Calculated properties

low-density a-InGaZnO₄ model with ρ = 5.53 g·cm⁻³, Zn atom (bonded to 5 O; 2.50 Å from the defect) at an O vacancy (charge +2; the missing O was bonded to 2 In and 2 Zn; nearest metals In at 2.0 Å, Zn at 2.5 Å, In at 2.6 Å, Zn at 3.1 Å and Zn at 3.3 Å)
functional: LAK on r2SCAN geometries
remark: such values missed their lab check; a learned potential made the glass; includes a lasting rearrangement of the glass
quadrupole coupling C_Q of ⁶⁷Zn: -16.7 MHz